DFT results

trigonal Ge5SnS5Te (space group No. 156), -1.2% equibiaxial strain in (0001) by r2SCAN+rVV10 (remark: doubtful: it relaxed to a cell whose proportions differ from the given one's by over 8%) -> lowest zone-center optical phonon frequency (negative if imaginary) 16.89 1/cm
monoclinic CuAlSTe (space group No. 9), (001) plane strained biaxially by +3%, remaining dimensions unchanged by HSE06 -> theoretical lowest direct bandgap 2.202 eV
Al4SnSiSe2 (space group I-4) by PBEsol (remark: doubtful) -> total (electronic + ionic) dielectric constant 15.0
tetragonal Hf2Nb2In (space group No. 139) by HSE06 -> average volume per atom 20.3 Å3/atom
orthorhombic Rb2PN5 (space group No. 69) by DD-PBE0 -> theoretical Eg 4.99 eV
rhombohedral CuSc2O (space group No. 160), +3% equibiaxial strain in (0001) by SevenNet-0 (machine-learned potential) -> lowest zone-center optical phonon frequency (negative if imaginary) 132.5 1/cm
tetragonal NaBaNb2O6 (space group No. 123) by SevenNet-0 (machine-learned potential) (remark: without LO-TO splitting) -> highest Γ-point phonon frequency 639 1/cm
tetragonal Ca2La4Sn2ON (space group No. 139) by WC -> average volume per atom 24.7 Å3/atom
rhombohedral SrYInSnO6 (space group No. 146) by MACE-MPA-0 (machine-learned potential) -> C44 45.15 GPa, isotropic Poisson ratio (VRH) 0.318, aggregate compressional wave velocity VP 5.811 km/s, polycrystalline transverse sound velocity 3.003 km/s, Debye temperature (elastic) 408.9 K
tetragonal EuAgSF (space group No. 129) by r²SCAN -> C13 49.94 GPa, C33 90.56 GPa, C44 29.18 GPa, max. atomic spin moment ms 6.769 Bohr magnetons, isotropic Poisson ratio (VRH) 0.306, aggregate compressional wave velocity VP 3.945 km/s
trigonal Ti3S4Te2 (space group No. 164) by r2SCAN+rVV10 -> B0 36 GPa
trigonal Mg3AuCu2 (space group No. 164) by r²SCAN -> formation energy -0.25 eV per atom
cubic ScZn3 (space group No. 221) by LDA (remark: doubtful: it includes the strain energy of another functional's geometry) -> formation energy -0.24 eV per atom
tetragonal VGe2 (vanadium digermanide) (space group No. 139) by PET-MAD-S 1.6 (machine-learned potential) -> average volume per atom 14.3 Å3/atom
rhombohedral RbLiTlSb (space group No. 160) by PET-OMat-S (machine-learned potential) (remark: without LO-TO splitting) -> highest Γ-point phonon frequency 303 1/cm
cubic PtCu3 (space group No. 221) by PBEsol -> e-ph coupling constant 0.129, 300 K electron mean free path 28.61 nm